Calculated properties

At the rev-vdW-DF2 level, the reaction Ti(NH2)F2* → Ti(NH2)F* + F* on N/Ti-terminated TiN(100) shows a Ti-F distance in the transition state (breaking bond) of 3.40 Å, a magnitude of the transition state's imaginary frequency (rigid slab) of 116 cm-1, a net Bader charge on the adsorbate in the transition state of -0.78 e and a zero-point correction to the forward barrier of -0.02 eV.
According to rev-vdW-DF2, the TiF₄* + AlH₂* ⟶ AlH₂F* + TiF₃* step at the Al-terminated γ-TiAl (110) slab has a Ti-F distance in the transition state (breaking bond) of 2.72 Å, a F-Al distance in the transition state (forming bond) of 2.14 Å, a magnitude of the transition state's imaginary frequency (rigid slab) of 173 cm-1, a net Bader charge on the adsorbate in the transition state of -2.57 e and a zero-point correction to the forward barrier of -0.02 eV.
According to rev-vdW-DF2, TiF₂* decomposition to TiF* + F* on the Si termination of C49-TiSi₂(021) in the a < c < b cell setting has a Ti-F distance in the transition state (breaking bond) of 1.95 Å, a magnitude of the transition state's imaginary frequency (rigid slab) of 115 cm-1, a net Bader charge on the adsorbate in the transition state of 0.24 e and a zero-point correction to the forward barrier of -0.03 eV.
At the rev-vdW-DF2 level, the surface reaction Al(CH₃CH(CH₂)CH₃)3(ads) + TiF₄(ads) → Al(CH₃CH(CH₂)CH₃)3F(ads) + TiF₃(ads) on Al-terminated Al₃Ti(110) (remark: the saddle is only one stage's, and another may be higher; DFT didn't follow the whole path) shows a Ti-F distance in the transition state (breaking bond) of 4.64 Å, a Al-F distance in the transition state (forming bond) of 1.79 Å, a magnitude of the transition state's imaginary frequency (rigid slab) of 50 cm-1, a net Bader charge on the adsorbate in the transition state of -2.28 e and a zero-point correction to the forward barrier of -0.07 eV.